Calculations on orthorhombic BaScAuTe3 (space group Cmcm) with hybrid DFT (HSE06) yield a calculated band gap of 0.92 eV.
With MS-PBEl, we obtain for InGaNAs (space group Pmm2) (remark: doubtful: it includes the strain energy of another functional's geometry) a formation energy of 0.04 eV/atom.
With DFT (PBEsol), we obtain for Ca2PdAu3In2 (space group P3m1) a bulk modulus of 83 GPa.
With GW (G0W0 from HSE06), we obtain for tetragonal Li2PbGeSe4 (space group I-42m) a calculated band gap of 2.26 eV.
With DFT (PBEsol), we obtain for tetragonal Ti2Co5NiAl4 (space group I4/mmm) a formation energy of -0.58 eV/atom.
Calculations on trigonal CsGeO6Cl (space group P312) (+1.6% strain applied along the [11-20] axis) with r2SCAN+D3(BJ) (remark: doubtful) yield a hole mass (harmonic mean over directions) of 5.627 m_e.
Calculations on tetragonal Cs2SI2Br4 (space group I4/mmm) with WC (remark: doubtful) yield a hole mass (harmonic mean over directions) of 1.006 m_e.
With HLE16, we obtain for monoclinic Sc2OIBr (space group C2/m) (remark: doubtful: the gap is so narrow that the bands may be inverted) a mean electron effective mass of 3.35 m_e.
Calculations on orthorhombic CdHg4S2Se3 (space group Imm2) with Stillinger-Weber (force field) yield a lowest optical phonon at the zone centre (negative if imaginary) of 40.28 cm⁻¹.
With LAK, we obtain for tetragonal Ga2S2Te (space group I4_1md) a hole mass (harmonic mean over directions) of 1.700 m_e.
Calculations on orthorhombic CaCuBi (space group Pnma) with PET-OMat-S (machine-learned potential) yield a lowest optical phonon at the zone centre (negative if imaginary) of 27.67 cm⁻¹.
With DFT (PBEsol), we obtain for hexagonal CsSrSb (space group P6_3/mmc) a mean electron effective mass of 0.34 m_e.
With rev-vdW-DF2, we obtain for AuS2I (space group C2221) a lowest optical phonon at the zone centre (negative if imaginary) of 25.27 cm⁻¹.
With r2SCAN+rVV10, we obtain for tetragonal W5TiNi2 (space group P-4m2) a formation energy of 0.10 eV/atom.
Calculations on Zr4PtIn2Ga (space group P4mm) with hybrid DFT (HSE06) yield a density of states within about 0.4 eV of the Fermi level of 0.568 states/eV per atom.
Calculations on monoclinic BaBi2 (space group P2_1/m) with BEEF-vdW yield a calculated band gap of 0.00 eV.
With DFT (PBEsol), we obtain for Y2MnCuSi4 (space group Amm2) a net magnetic moment of 0.20 μB/atom.
With DFT (r2SCAN), we obtain for Ta3VCo2 (space group Fmm2) (+0.5% uniaxial strain along [001]) a density of states within about 0.2 eV of the Fermi level of 0.891 states/eV per atom, an energy relative to the unstrained cell of 0.199 meV/atom and a uniaxial stress, positive in tension of 0.879 GPa.
With PET-OMat-S (machine-learned potential), we obtain for LiIrNiGa (space group F-43m) a shear modulus (Hill average) of 67.61 GPa, a Young's modulus (Hill average) of 177.0 GPa, an elastic constant C11 of 209.8 GPa, an elastic constant C12 of 126.8 GPa, an elastic constant C44 of 93.76 GPa and a Poisson's ratio (Hill average) of 0.309.
With rev-vdW-DF2, we obtain for VSe2 (space group R3m) (at 0.5 GPa) a density of states within about 0.2 eV of the Fermi level of 0.508 states/eV per atom, a mean Fermi velocity of 2.037 10⁵ m/s, a spin polarisation near the Fermi level of -42.05 % and a largest spin moment on one atom of 0.798 μB.
Calculations on monoclinic GeH3BCl5PSi (space group P2_1/m) (pressurized to 1 GPa) with rVV10 yield a mean electron effective mass of 1.82 m_e.
Calculations on IrB (space group P-6m2) with DFT (LDA) yield a volume of 10.4 Å³/atom.
With LMBJ, we obtain for Hg2TlAlCl4 (space group Cm) (remark: doubtful: the k-points may have missed a band edge, or a crossing of bands) a mean electron effective mass of 0.83 m_e.
Calculations on In4Sb3Se (space group Cmmm) with hybrid DFT (HSE06) (remark: doubtful: it includes the strain energy of another functional's geometry) yield a formation energy of -0.13 eV/atom.
Calculations on FePd2Al3 (space group P4/mmm) with DFT (PBEsol) yield a density of 7.348 g/cm³, a mean distance to the nearest neighbour of 2.549 Å, a lattice constant a of 2.893 Å, a lattice constant c of 9.440 Å and a mean distance from the Pd site to its 14 nearest neighbours of 2.797 Å.
Calculations on orthorhombic BeCdZnSe3 (space group Imm2) (-3.6% strain applied along the [010] axis) with MACE-MPA-0 (machine-learned potential) yield an energy relative to the unstrained cell of 7.467 meV/atom and a uniaxial stress, positive in tension of -2.856 GPa.
With MACE-MPA-0+D3(BJ) (machine-learned potential), we obtain for CuAgAl2S3Te (space group Cm) a lowest optical phonon at the zone centre (negative if imaginary) of 58.85 cm⁻¹.
Calculations on tetragonal FeCo2PtN (space group P4/mmm) ((001) biaxial strain, ε = +1%) with DFT (LDA) yield a net magnetic moment of 1.12 μB/atom.
Calculations on cubic Ba4N2S (space group Fd-3m) with PBEsol+D3(BJ) yield a calculated band gap of 0.74 eV.
With DFT (PBEsol), we obtain for Sc3Zn (space group Pm-3m) a density of 4.080 g/cm³, a mean distance to the nearest neighbour of 3.066 Å, a lattice constant a of 4.336 Å and a mean distance from the Zn site to its 12 nearest neighbours of 3.066 Å.
With RPA@r2SCAN, we obtain for tetragonal TiRu4Ge3 (space group I4/mmm) a formation energy of -0.47 eV/atom.
With BEEF-vdW, we obtain for rhombohedral CoNiCl6 (space group R3m) a spin polarisation near the Fermi level of 53.10 % and a largest spin moment on one atom of 0.813 μB.